{"formula": "silicon and titanium co-doped ZrO₂, monoclinic P21/c polymorph, 3.12% and 3.12% of cation sites respectively", "case": "σ = 0, single SQS configuration, Zr₃₀SiTiO₆₄", "xc": "HSE06 on r²SCAN+rVV10 geometries", "remark": "not checked against measurements; the polar phase is strongly distorted", "shift of the highest occupied level from its position in the polar Pca2_1 phase, using anion alignment [eV]": 0.07, "anion-aligned conduction band edge, with the polar Pca21 phase's conduction band edge as zero [eV]": -0.06}
{"formula": "monoclinic HfO₂", "case": "nearest-neighbor Zr_Hf–La_Hf pair, total magnetic moment 2 μB for q = +1 and 1 μB for q = 0", "xc": "HSE06", "remark": "the host itself traps this carrier about as well", "(+1/0) donor level above the valence band [eV]": 0.32, "(+1/0) donor level below the conduction band [eV]": 5.39}
{"formula": "WSSe bilayer, AbA AbA stacked, layers S-W-Se (lower) and Se-W-S (upper) counted from the bottom", "case": "anion sites in capitals, lowest plane first, at a biaxial strain of -2%", "xc": "rev-vdW-DF2", "remark": "not checked against measurements; sensitive to the choice of valence shells", "stacking energy relative to AbA BcB [meV per unit cell]": 60.71, "vertical distance between the nearest atomic planes of adjacent layers [angstrom]": 3.797}
{"formula": "amorphous SiO₂ with 4.1 OH/nm²", "case": "band of the Si-O stretch of O bonded to Hf and Si (mixed with the symmetric Hf-O stretch of O bonded to Hf and Si; the highest in wavenumber of 3 such; one mode per cell) at the reacting site after the step O-H* + (O)2HfCl2* → (O)3HfCl* + HCl (earlier: HfCl4 binds at O-H and loses Cl as HCl, then the grafted group loses Cl as HCl to another O-H), A_cell = 1.5 nm²", "xc": "rev-vdW-DF2", "remark": "one small patch, and a learned potential made the glass; the product may have lower forms", "mean internuclear distance r of the bonds taking part in the stretch [angstrom]": 1.623}
{"formula": "cassiterite (SnO₂)", "case": "Zn_Sn defect, charge -1, spin 1/2, about Cs symmetry, nucleus: Sn with 6 O at 1.99 to 2.16 Å, 2.16 Å from the atom with the most spin", "xc": "HSE06", "remark": "the isotropic part lacks core polarization", "smallest-magnitude ¹¹⁹Sn A-tensor principal component [MHz]": 106, "¹¹⁹Sn HFC tensor principal value (second largest in magnitude) [MHz]": 111, "A(¹¹⁹Sn) principal value (largest in magnitude) [MHz]": 127}
{"formula": "bare W(110) slab", "case": "C atom (in CF; bonded to F, and to 4 W of the surface) of reacted CF3 (split into CF (on W) and 2 × F (on W)), 0.88 nm⁻² coverage", "xc": "r²SCAN+rVV10", "remark": "other products may be lower", "bond distance R(C–F) [angstrom]": 1.36, "closest C–W contact distance to the surface [angstrom]": 2.08, "maximum bond length r_max(C–W_surf) [angstrom]": 2.49, "z − z(top heavy atom of the adsorbate-free surface) [angstrom]": 1.3}
{"formula": "an O vacancy near the interface of orthorhombic Hf0.5Zr0.5O2(100) on amorphous Al2O3", "case": "0.1 Å into the amorphous Al2O3 from interface 2, at a site bonded to 2 Al + 1 Hf + 1 Zr", "xc": "HISS", "remark": "one site in one model; a broken-symmetry spin state; the same calculation in HSE06 missed its lab check", "effective correlation energy U for defect charge q = -1 [eV]": 0.46}
{"formula": "β-Si₃N₄(0001) with NH₂ and NH coverages of 6.0 and 6.0 nm⁻²", "case": "band of the Si-N stretch of NH2 bonded to Ru and Si (mixed with the motion of the slab's own bonds; one mode per cell) at the reacting site after the step Ru(dmbd)(CO)3 → Ru(dmbd)(CO)2* + CO (dmbd = 2,3-dimethylbutadiene), A_cell = 1.5 nm²", "xc": "r²SCAN+rVV10", "remark": "such values missed their lab check in r2SCAN+rVV10; the product may have lower forms", "harmonic vibrational wavenumber ν̃ [cm⁻¹]": 761}
{"formula": "wurtzite AlN", "sg": "P63mc", "case": "Hf on Al's site next to interstitial N, charge +1, spin 1/2, about C1 symmetry, nucleus: Al with 4 N at 1.86 to 1.93 Å, 2.35 Å from the atom with the most spin", "xc": "DD-PBE0 on HSE06 geometries", "²⁷Al C_Q [MHz]": 12.7, "spin density integrated over the atom's Voronoi cell [electrons]": 0.019}
{"formula": "Ta₂N", "sg": "P3̄1m", "case": "sulfur trapped by the tantalum vacancy, S in a Ta vacancy surrounded by 5 Ta and 1 N, N host atoms displaced from ideal sites, vacancy creation included, S supplied from S₂ gas, removed Ta to pure Ta", "xc": "r²SCAN+rVV10 on rescaled r²SCAN geometries", "remark": "not checked against measurements", "heat of solution without zero-point correction [eV]": 1.64, "impurity solution energy after r2SCAN zero-point correction [eV]": 1.68}
{"formula": "bare, unpassivated (110) InP", "case": "C atom (bonded to O and 2 C; one of 2 alike) of intact adsorbed acetylacetone (enol), 0.68 nm⁻² coverage", "xc": "r²SCAN ΔSCF on r²SCAN+rVV10 geometries", "remark": "not checked against measurements", "initial-state part of the C 1s shift (relative to C bonded to O and 2 C in gaseous Hacac, C-O 1.25 Å, C-C 1.43 to 1.50 Å) [eV]": 1.49}
{"formula": "1L-ZrS₂ on polar 1L-In₂Te₃ (α-In₂Se₃ type)", "case": "ZrS₂ (2×2) rotated 30° on the four-coordinate face of the polar monolayer (√3×√3), the latter strained to match and polarized toward the interface", "xc": "optB86b-vdW", "remark": "not checked against measurements; rough, as the gap is nearly or fully closed; sensitive to the choice of valence shells", "interlayer binding energy E_b [meV/Å²]": 18.99, "vertical distance between the nearest atomic planes of adjacent layers [angstrom]": 3.290}